When gaseous Ir(NH3) (name: ammineiridium) is calculated with B2GP-PLYP-D3(BJ)//ωB97X-D3(BJ) (remark: not checked against measurements; spin-contaminated), the ionisation energy (vertical) is 6.83 eV, the IE_ad is 6.85 eV and the adiabatic electron affinity (anion is a weakly bound complex of fragments) is 0.82 eV.
We ran ωB97X-D3(BJ) on gaseous SiI2⁻ (doublet, anion of: diiodosilylene) and found that its vibrational wavenumber in the harmonic approximation (mode 1 out of 3, lowest first) is 73 cm-1, its vibrational wavenumber in the harmonic approximation (mode 2 out of 3, lowest first) is 283 cm-1 and its vibrational wavenumber in the harmonic approximation (mode 3 out of 3, lowest first) is 301 cm-1.
We ran PBEsol on w-Al$_{0.75}$Sc$_{0.25}$N with 12.5% Zr and 4.17% compensating vacancies on the cation sublattice (zero stress, one Al$_{28}$Sc$_{12}$Zr$_{6}$N$_{48}$ special quasirandom structure (SQS)) (remark: the same calculation in HSE06 missed its lab check) and found that its calculated bandgap energy (counting any defect levels) is 2.38 eV.
We ran r²SCAN ΔSCF on r²SCAN+rVV10 geometries on a surface Cl atom (bonded to 2 Hf; 0.5 Å below the surface's top heavy atom; one of 6 alike) of chlorinated monoclinic HfO2(-111), with 2.3 terminal Cl and 6.9 bridging Cl per nm² (remark: its lab check passed, but had no case like this) and found that its chlorine 2p3/2 ionisation energy referred to the vacuum level and calibrated against one measured line is 204.99 eV.
When interstitial sodium at an IDB*-type inversion domain boundary on the (10-10) plane of zinc monoxide (P6$_{3}$mc) (in the q = +1 charge state) is calculated with PBEsol on r²SCAN geometries (remark: not checked against measurements), the segregation energy at the lowest-energy site in the fault (negative = bound) is -0.765 eV.
We ran transition-state theory on r²SCAN+rVV10 on the reaction MoF6 → MoF5* + F* at a full inhibitor layer of bis(dimethylamino)dimethylsilane (bound by SiMe2(NMe2)2 → SiC4H12N* + C2H6N*; 1.3 per nm²) on bare W(110) surface (supercell area 1.48 nm², p$_{gas}$ = 10 Pa) (remark: not checked against measurements; an unconfirmed saddle; other bonds change too; the inhibitors move aside, over an unknown barrier; with estimated vibrations) and found that its base-10 logarithm of the Arrhenius A factor for reaction from the adsorbed precursor state in s⁻¹ at 400 °C is 13.2 and its log10 of the first-order rate constant for reaction of the adsorbed species, in s⁻¹, at 400 °C is 11.6.
We ran HISS + transition-state theory with a kT/h prefactor on dangling bond on a silicon atom with two Si and one O nearest neighbors, in the vicinity of the interface of the Si(001)/SiO$_{2}$/HfO$_{2}$ stack (0.6 Å into the Si from interface 1, the upper (001) face of Si against SiO2, total charge 0, reaction: Si-H → H in one of that atom's back bonds) (remark: one path at one site in one model; the same calculation in HSE06 missed its lab check) and found that its log10(k$_{f}$/s⁻¹) with zero-point energy correction at 125 °C is -17.0 and its log10(k$_{f}$/s⁻¹) with zero-point energy correction at 400 °C is -4.6.
We ran HSE06 on a complex of a magnesium dopant on a silicon site and a nitrogen dopant on an oxygen site (Mg$_{Si}$–N$_{O}$) in quartz (silicon(IV) oxide) (P3$_{2}$21) (charge 0, spin 1/2, about C1 symmetry, nucleus: O with 1 N at 1.34 Å and 1 Si at 1.71 Å, 1.34 Å from the atom with the most spin) and found that its p contribution to the site's PAW-sphere spin magnetisation is 0.164 electrons.
When a Zn atom (bonded to 3 O and 1 H; to 4 O without the defect; 1.56 Å from the defect) at an O vacancy holding one H (charge -1; as H on metal; the missing O was bonded to 2 Ga and 1 Zn; nearest metals Zn at 1.6 Å, Ga at 1.8 Å, Zn at 3.0 Å, Ga at 3.2 Å and Zn at 3.3 Å) in Ga-Zn-O in the amorphous phase (Ga:Zn at. ratio 1:2) is calculated with HSE06 on r²SCAN geometries (remark: such values missed their lab check; a learned potential made the glass; metals trap two of the electrons, and in HSE06 such forms are almost never as stable as charge +1), the ⁶⁷Zn C_Q is -19.1 MHz.
When the reaction CH3CH(CH2)CH3* → CH3C(CH2)CH3* + H* on Al/Ir-terminated IrAl(110) is calculated with rev-vdW-DF2, the transition-state C–H bond length for the bond being broken is 1.73 Å, the transition-state imaginary-mode wavenumber with immobile slab atoms, sign dropped is 552 cm-1, the net QTAIM charge on the adsorbate in the transition state is -0.02 e and the zero-point energy correction to the forward activation energy is -0.16 eV.
When aluminium (Fm-3m) (under equibiaxial tensile strain in the (111) plane, relaxed along the normal) is calculated with r²SCAN, the Al–Al bond length (most elongated bond, biaxial strain ε = 10%) is 3.102 Å, the Al–Al bond length (most elongated bond, biaxial strain ε = 12%) is 3.158 Å, the Al–Al bond length (most elongated bond, biaxial strain ε = 13%) is 3.187 Å and the Al–Al bond length (most elongated bond, biaxial strain ε = 14%) is 3.215 Å.
We ran PBEsol on the fcc Cu(001) / Al-terminated CsCl-type RuAl(001) junction (listed from the bottom up, matched at 13:10 surface cells, strained by up to 1.7%, each crystal's close-packed rows turned from the last one's by 15°) (remark: the same calculation in r2SCAN missed its lab check; an idealized interface) and found that its work of adhesion between lower Cu and upper RuAl is 2.51 J m⁻².
When gaseous MoH2Cl2 (name: dichlorodihydridomolybdenum) is calculated with ωB97X-D3(BJ), the Hirshfeld charge of the molybdenum atom is 0.56 e, the Hirshfeld charge on each H atom is -0.11 e, the Hirshfeld charge on each Cl atom is -0.17 e, the unpaired spin population on molybdenum from Hirshfeld analysis is 1.76, the Hirshfeld spin population on each H atom is 0.01 and the Hirshfeld spin population on each Cl atom is 0.11.
We ran PBE0-D3(BJ)//ωB97X-D3(BJ) on the gas-phase dissociative electron attachment e⁻ + ZnMeF → ZnMe + F⁻ (remark: not checked against measurements) and found that its reaction threshold energy from thermochemistry at 0 K is 2.14 eV.
When tungsten hopping between interstitial positions in wurtzite gallium mononitride (P6$_{3}$mc) (path: the lowest for long-range travel within one plane, charge +3) is calculated with r²SCAN (remark: not checked against measurements), the diffusion barrier is 1.26 eV and the migration volume (positive if pressure raises the barrier) is 1.8 Å^3.
When one adsorbed Ag atom on an Pt(111) substrate is calculated with transition-state theory on RPBE with r²SCAN+rVV10's prefactor (remark: the same calculation in r2SCAN+rVV10 missed its lab check on barriers), the single-path hopping rate in the most favorable direction at 25 °C is 3.2e+10 s⁻¹ and the single-path hopping rate in the most favorable direction at 100 °C is 6.9e+10 s⁻¹.
When an O atom (neighbours Ga at 1.83 Å (which has 4 O), Zn at 1.91 Å (4 O), In at 2.13 Å (5 O); 3.3 Å from the defect) at an O vacancy holding one H (charge -1; as H on metal; the missing O was bonded to 1 Ga and 2 Zn; nearest metals Ga at 1.6 Å, Zn at 2.4 Å, Zn at 2.8 Å, Zn at 3.3 Å and Ga at 3.3 Å) in amorphous InGaZnO4 of low density (5.53 g/cm³) is calculated with HSE06 on r²SCAN geometries (remark: such values missed their lab check; a learned potential made the glass; metals trap two of the electrons, and in HSE06 such forms are almost never as stable as charge +1), the ¹⁷O quadrupolar coupling constant C_Q is 3.72 MHz and the quadrupole asymmetry parameter η is 0.80.
We ran r²SCAN on an O atom (bonded to 3 In; 3.16 Å from the defect) at an O vacancy holding two H (charge 0; as two H on metals; the missing O was bonded to 4 In; nearest metals In at 2.0 Å, In at 2.2 Å, In at 2.3 Å, In at 2.6 Å and In at 3.7 Å) in amorphous In2O3 (remark: such values missed their lab check; a learned potential made the glass) and found that its ¹⁷O quadrupolar coupling constant C_Q is 4.95 MHz and its quadrupole asymmetry parameter η is 0.09.
When the gas-phase dissociation NO → N + O is calculated with B2GP-PLYP-D3(BJ)//ωB97X-D3(BJ) (remark: not checked against measurements), the 0 K bond dissociation energy is 6.37 eV.
We ran CCSD(T)//ωB97X-D3(BJ) on the gas-phase dissociative ionization e⁻ + RuCl(NH2) → Ru(NH2) + Cl⁺ + 2 e⁻ (remark: not checked against measurements) and found that its reaction threshold energy from thermochemistry at 0 K is 17.08 eV.
We ran harmonic transition-state theory on rev-vdW-DF2 on the elementary step Al(CH$_{3}$)I* → AlI* + CH$_{3}$* on Al$_{3}$Sc(111) with mixed Al/Sc termination (remark: this method missed its lab check on barriers) and found that its decadic logarithm of the forward rate coefficient in s⁻¹ at 200 °C is -0.3, its decadic logarithm of the forward rate coefficient in s⁻¹ at 300 °C is 1.8, its decadic logarithm of the forward rate coefficient in s⁻¹ at 400 °C is 3.3 and its log10 of the reverse reaction rate per site in s⁻¹ at unit coverages and 300 °C is 6.0.
When the aqueous cleavage of the Si-O bond of SiF2-O in the ring SiF2O(SiH2O) (a cluster model of strained SiO2) by HF (3 further explicit waters, etchant at 1 mol/L, associative path) is calculated with ωB97M-V/SMD//B3LYP-D4 (remark: this method missed its lab check; rough, as its top isn't a saddle), the maximum Gibbs energy rise from the reactants or any minimum to a later transition state at 25 °C is 33.0 kJ mol⁻¹, the log10 of the Eyring rate constant per bond (s⁻¹) at 25 °C and 1 M etchant is 7.0 and the Eyring log(k$_{2}$/M⁻¹ s⁻¹) per bond at 25 °C and infinite dilution is 7.0.
We ran rev-vdW-DF2 on adsorbed CH$_{2}$C(O)CHC(CH)O on Rh(111) with preadsorbed O at 6.0 atoms/nm² (surface cell area 1.01 nm²) and found that its smallest bond length between C of the adsorbate and Rh of the surface is 2.04 Å, its smallest bond length between O of the adsorbate and Rh of the surface is 2.04 Å, its longest C–C bond in the adsorbed species is 1.51 Å and its longest C-O bond length in the adsorbate is 1.31 Å.
We ran r²SCAN on the 96 O atoms in amorphous Ga-Zn oxide (Ga:Zn = 2:1) (defect-free, quenched sample 1) (remark: not checked against measurements; a learned potential made the glass) and found that its O 1s XPS binding energy shift from the all-O average (initial-state approximation, mean of the 42 sites bonded to 2 Ga and 1 Zn) is -0.04 eV, its O 1s XPS binding energy shift from the all-O average (initial-state approximation, mean of the 12 sites bonded to 2 Ga and 2 Zn) is 0.10 eV, its site-averaged O 1s binding energy shift ΔE$_{B}$ neglecting final-state effects for the 25 atoms with a first coordination shell of 3 Ga, relative to the overall O average is 0.28 eV, its O 1s XPS binding energy shift from the all-O average (initial-state approximation, mean of the 11 sites bonded to 1 Ga and 2 Zn) is -0.50 eV and its O 1s XPS binding energy shift from the all-O average (initial-state approximation, mean of the 4 sites bonded to 1 Ga and 3 Zn) is -0.11 eV.